Calculated properties

HSE06 predicts that a scandium atom occupying a gallium lattice site paired with a lithium atom occupying a gallium lattice site in gallium nitride (charge 0, spin 1, about Cs symmetry, nucleus: Ga with 4 N at 1.93 to 1.96 Å, 1.96 Å from the atom with the most spin, mean of 2 alike) (remark: the isotropic part lacks core polarization) has a principal value of A(⁶⁹Ga) closest to zero of -45.6 MHz, a ⁶⁹Ga A-tensor eigenvalue of intermediate magnitude of -49.6 MHz and a largest-magnitude principal value of the ⁶⁹Ga hyperfine tensor of -50.2 MHz.
HSE06 gives a lithium atom occupying a gallium lattice site paired with a calcium atom occupying a gallium lattice site in monoclinic gallium(III) oxide (charge 0, spin 1/2, on the Ga site with 4 O at a mean 1.84 Å and the Ga site with 6 O at a mean 2.00 Å, about C1 symmetry, nucleus: Ga with 5 O at 1.87 to 2.04 Å, 3.95 Å from the atom with the most spin) (remark: the isotropic part lacks core polarization) a principal value of A(⁶⁹Ga) closest to zero of -5.11 MHz, a ⁶⁹Ga A-tensor eigenvalue of intermediate magnitude of -6.51 MHz and a largest-magnitude principal value of the ⁶⁹Ga hyperfine tensor of -6.57 MHz.
HSE06 predicts that a gallium antisite on the arsenic site paired with a boron atom occupying a gallium lattice site in gallium arsenide (charge +1, spin 1/2, about Cs symmetry, nucleus: Ga with 1 B at 2.09 Å and 2 Ga at 2.57 Å, part of the defect and with the most spin) (remark: probably depends on the cell's size; the isotropic part lacks core polarization) has a principal value of A(⁶⁹Ga) closest to zero of 69.1 MHz, a ⁶⁹Ga A-tensor eigenvalue of intermediate magnitude of -154 MHz and a largest-magnitude principal value of the ⁶⁹Ga hyperfine tensor of -171 MHz.
HSE06 predicts that a tungsten atom occupying an indium lattice site paired with a lithium atom occupying a zinc lattice site in IGZO (space group P2/m) (Ga and Zn ordered in rows, charge +1, spin 1/2, on the In site with 6 O at a mean 2.19 Å, about C1 symmetry, nucleus: Ga with 5 O at 1.84 to 2.11 Å, 3.6 Å from the atom with the most spin) (remark: sensitive to the k-mesh; the isotropic part lacks core polarization) has a principal value of A(⁶⁹Ga) closest to zero of 25.2 MHz, a ⁶⁹Ga A-tensor eigenvalue of intermediate magnitude of 25.4 MHz and a largest-magnitude principal value of the ⁶⁹Ga hyperfine tensor of 29.7 MHz.
HSE06 predicts that a cadmium atom occupying a gallium lattice site paired with a cadmium atom occupying a gallium lattice site in gallium phosphide (charge -1, spin 1/2, about C2v symmetry, nucleus: Ga with 4 P at 2.33 to 2.37 Å, 4.48 Å from the atom with the most spin, mean of 4 alike) (remark: the isotropic part lacks core polarization) has a principal value of A(⁶⁹Ga) closest to zero of -19.9 MHz, a ⁶⁹Ga A-tensor eigenvalue of intermediate magnitude of -20.4 MHz and a largest-magnitude principal value of the ⁶⁹Ga hyperfine tensor of -21.7 MHz.